Substitutional tungsten on the hafnium site in HfO2 (Pca21) (net spin 0 μB at charge -4 and 1 μB at charge -5) was studied in HISS (remark: one charge is never the lowest (negative U); an unsure charge correction; such values missed their lab check), where its relaxation energy in charge state -4, from the equilibrium geometry of charge state -5 equals 1.08 eV, its Huang-Rhys parameter for charge state -4, from the relaxed geometry of charge state -5 equals 35, its effective vibrational energy ħΩ of the charge -4 state along the -4/-5 configuration coordinate equals 25 meV, its relaxation energy in charge state -5, from the equilibrium geometry of charge state -4 equals 0.96 eV, its Huang-Rhys parameter for charge state -5, from the relaxed geometry of charge state -4 equals 31 and its effective vibrational energy ħΩ of the charge -5 state along the -4/-5 configuration coordinate equals 25 meV.